Simulation summary

r²SCAN run on Ca2La2BeN4 (space group I4/mmm, No. 139) finished: ΔE_f = -1.3 eV per atom
r²SCAN run on LaPd6Bi (space group Fm-3m) finished: atomic volume = 18 Å3/atom
r²SCAN run on SrIr2As2 (space group I4/mmm), no spin finished: modulus of rigidity = 30 GPa, elastic modulus (E) = 82 GPa
HSEsol run on Li3LuO3 (space group C2/c, No. 15) finished: theoretical bandgap = 6.4 eV
HSE run on CsAgSe (space group I4/m, No. 87) finished: magnetic moment per atom = 0.0 μB/atom
r²SCAN run on La2CuAs2 (space group P63/mmc, No. 194) finished: magnetic moment per atom = 0.0 μB/atom
r²SCAN run on Ca3Zn5Ge (space group Ima2, No. 46) finished: energy of cohesion = 2.35 eV per atom, N(E_F) = 0.408 per eV per atom
r²SCAN run on Ba2NiCoO5 (space group C2, No. 5) finished: magnetic moment per atom = 0.0 μB/atom